[DFT (PBE)] rhombohedral LaAu₃Br₆ (lanthanum gold bromide) [R3̄]: net magnetization = 0.00 μB/atom
[HSE06 hybrid DFT] orthorhombic BaY₂S₄ (barium yttrium sulfide) [Pnma]: E_form = -2.40 eV/atom
[r2SCAN+rVV10] monoclinic RbP₂N₃Se [P2₁]: shear modulus = 22 GPa, Young's modulus = 57 GPa
[r2SCAN+U] monoclinic CaFe₁₁O₁₆ (calcium iron oxide) [Pm]: density = 4.81 g cm⁻³, energy relative to competing phases = 30 meV per atom
[HSE06+D3] TlLuO2 [R-3m]: E_form = -2.49 eV/atom
[r2SCAN meta-GGA] hexagonal Eu-Ni-Ir compound Eu₂Ni₃Ir [P6₃/mmc]: E_form = -0.26 eV/atom
[DFT (PBE)] tetragonal La₂Au₂InSb (lanthanum gold indium antimonide) [I4̄2d]: density = 8.72 g cm⁻³, energy relative to competing phases = 28 meV per atom, cohesive energy Ec = 4.13 eV/atom
[optB86b-vdW] monoclinic ordered Sr₀.₅Ca₀.₅Br₂ [P2/c]: density = 3.60 g cm⁻³, energy relative to competing phases = 30 meV per atom